Computed values

At the TASK level, intermetallic MnAuCuAl (No. 216) shows a DOS near E_F (about ±0.2 eV) of 0.307 states/eV per atom, a mean Fermi velocity ⟨v_F⟩ of 8.939 10⁵ m/s, a spin polarisation in the vicinity of the Fermi level of -27.17 % and a maximum local spin moment of 4.112 Bohr magnetons.
According to DFT (PBEsol), the (11-20) surface of W2RuIr4Cu (P3m1) (6.8 Å film) has a DOS near E_F (about ±0.2 eV) of 1.056 states/eV per atom.
According to DFT (PBEsol), the (1 1 0) face of intermetallic Pd2AuSn4 (No. 12) (film 11.2 angstroms in thickness) has a DOS near E_F (about ±0.2 eV) of 0.399 states/eV per atom.
According to hybrid DFT (HSE06), the (11-20) face of intermetallic Ag2PdSn (No. 187) (film 7.5 angstroms in thickness) (remark: doubtful) has a DOS near E_F (about ±0.2 eV) of 0.338 states/eV per atom.
According to DFT (LDA), the (100) surface of LaPd2SbP (P4/nmm) (8.9 Å film) has a DOS near E_F (about ±0.2 eV) of 0.537 states/eV per atom.
At the HISS level, the (0 0 1) face of barium copper tin antimonide BaCuSnSb (No. 63) (film 12.0 angstroms in thickness) shows a DOS near E_F (about ±0.2 eV) of 0.341 states/eV per atom.
According to DFT (PBEsol), the (1 1 0) face of intermetallic ScPdCuSn (No. 216) (film 4.5 angstroms in thickness) has a DOS near E_F (about ±0.2 eV) of 0.611 states/eV per atom.
At the SG4 level, AgCu4Zn5 (P4/mmm) shows a DOS near E_F (about ±0.2 eV) of 0.257 states/eV per atom.
According to DFT (r2SCAN), the (0 1 0) face of AsMn2P (No. 31) (film 10.6 angstroms in thickness) has a DOS near E_F (about ±0.2 eV) of 0.460 states/eV per atom, a spin polarisation in the vicinity of the Fermi level of -24.83 % and a maximum local spin moment of 3.126 Bohr magnetons.
At the BEEF-vdW level, the (1 0 0) face of gold indium antimonide Au3InSb2 (No. 139) (film 5.9 angstroms in thickness) (remark: doubtful) shows a DOS near E_F (about ±0.2 eV) of 0.547 states/eV per atom.
At the DFT (r2SCAN) level, Mg3PtAl3Ge2 (P-62m) shows a DOS near E_F (about ±0.2 eV) of 0.202 states/eV per atom.
According to EV93, the (10-10) face of gold bismuth antimonide AuBi2Sb (No. 166) (film 7.4 angstroms in thickness) has a DOS near E_F (about ±0.2 eV) of 0.279 states/eV per atom.
According to DFT (r2SCAN), the (11-20) face of hafnium zirconium bismuth antimonide HfZrBiSb (No. 164) (film 8.2 angstroms in thickness) has a DOS near E_F (about ±0.2 eV) of 0.685 states/eV per atom.
At the r²SCAN+SOC level, the (1 0 0) face of intermetallic MgTi2Ir2 (No. 127) (film 11.1 angstroms in thickness) shows a DOS near E_F (about ±0.2 eV) of 0.733 states/eV per atom.
According to LDA+U+SOC, the (10-10) face of intermetallic EuCdSn (No. 186) (film 4.2 angstroms in thickness) (remark: doubtful) has a DOS near E_F (about ±0.2 eV) of 0.700 states/eV per atom.
According to vdW-DF, the (11-20) face of CGe2Si7 (No. 160) (film 7.5 angstroms in thickness) has a DOS near E_F (about ±0.2 eV) of 0.305 states/eV per atom.
According to DFT (r2SCAN), the (11-20) face of intermetallic RuPt (No. 187) (film 4.1 angstroms in thickness) has a DOS near E_F (about ±0.2 eV) of 1.673 states/eV per atom.
At the hybrid DFT (HSE06) level, a (101)-oriented film of intermetallic Pt3Ga (thickness of about 9 Å, with substitution of the outermost Pt by Co) shows a DOS near E_F (about ±0.2 eV) of 0.263 states/eV per atom, a spin polarisation in the vicinity of the Fermi level of -20.82 % and a maximum local spin moment of 2.399 Bohr magnetons.
According to BLYP, the (1 0 0) face of zirconium tungsten germanide Zr2WGe2 (No. 127) (film 10.2 angstroms in thickness) has a DOS near E_F (about ±0.2 eV) of 0.812 states/eV per atom.
According to DFT (LDA), the (0 1 0) face of intermetallic Ta5Mo (No. 65) (film 20.8 angstroms in thickness) has a DOS near E_F (about ±0.2 eV) of 1.173 states/eV per atom.
At the optPBE-vdW level, the tungsten boride W3B2 (No. 127) shows a DOS near E_F (about ±0.2 eV) of 0.409 states/eV per atom.
At the SG4 level, the (1 0 1) face of FPRuSr (No. 129) (film 14.5 angstroms in thickness) shows a DOS near E_F (about ±0.2 eV) of 0.287 states/eV per atom.
According to DFT (r2SCAN), the (0001) face of intermetallic NiAl6 (No. 148) (film 11.2 angstroms in thickness) (remark: doubtful) has a DOS near E_F (about ±0.2 eV) of 0.372 states/eV per atom.
According to DFT (PBEsol), intermetallic Mg2Sc2Pt3 (No. 166) has a DOS near E_F (about ±0.2 eV) of 0.529 states/eV per atom, a shear modulus (VRH average) of 41.16 GPa, a Young's modulus (Voigt–Reuss–Hill average) of 109.7 GPa, a stiffness matrix element C11 of 177.8 GPa, a stiffness matrix element C12 of 96.53 GPa and a stiffness matrix element C13 of 71.22 GPa.
At the r²SCAN+D3(BJ)-ATM level, a freestanding sheet of Br2Ca3Cu2O4 (No. 139) (1 layer thick) shows a DOS near E_F (about ±0.2 eV) of 0.139 states/eV per atom.
According to DFT (r2SCAN), the (1 1 0) face of molybdenum phosphide MoP (No. 109) (film 7.9 angstroms in thickness) has a DOS near E_F (about ±0.2 eV) of 0.763 states/eV per atom.
At the DFT (PBEsol) level, the (1 1 0) face of intermetallic Sc5RhAu4 (No. 123) (film 9.4 angstroms in thickness) (remark: doubtful) shows a DOS near E_F (about ±0.2 eV) of 0.782 states/eV per atom.
According to r²SCAN+SOC, the (10-10) face of intermetallic Ti2TaRu6Al3 (No. 164) (film 3.7 angstroms in thickness) has a DOS near E_F (about ±0.2 eV) of 0.838 states/eV per atom.
At the rMS-RPBEl level, the (1 1 0) face of intermetallic YAuCuIn (No. 216) (film 9.5 angstroms in thickness) shows a DOS near E_F (about ±0.2 eV) of 0.567 states/eV per atom.
At the hybrid DFT (HSE06) level, the (1 0 0) face of lanthanum silver oxide La2Ag2O5 (No. 12) (film 12.3 angstroms in thickness) shows a DOS near E_F (about ±0.2 eV) of 0.201 states/eV per atom.
According to vdW-DF3-opt2, the (10-10) face of intermetallic LaPdPb (No. 189) (film 20.1 angstroms in thickness) has a DOS near E_F (about ±0.2 eV) of 0.515 states/eV per atom.
According to hybrid DFT (HSE06), the (0 1 0) face of scandium zirconium phosphide Sc5ZrP6 (No. 12) (film 5.6 angstroms in thickness) has a DOS near E_F (about ±0.2 eV) of 0.363 states/eV per atom.